Computed values

MoWSi2C4 (space group #156), (11-20) surface plane, t_film = 7.7 Å
functional: optB88-vdW
remark: doubtful: it includes the strain energy of another functional's geometry
γ_surf: 2.4 J/m²

AuCsClF2 (space group #12), (010) surface plane, t_film = 9.8 Å
functional: HSEsol
remark: doubtful: it includes the strain energy of another functional's geometry
γ_surf: 0.1 J/m²

Ti4HfC5 (space group #12), (110) surface plane, t_film = 8.8 Å
functional: HISS
remark: doubtful: it includes the strain energy of another functional's geometry
γ_surf: 3.9 J/m²

SbP5 (space group #11), (001) surface plane, t_film = 10.8 Å
functional: PBEsol+D3(BJ)
remark: doubtful: it includes the strain energy of another functional's geometry
γ_surf: 0.8 J/m²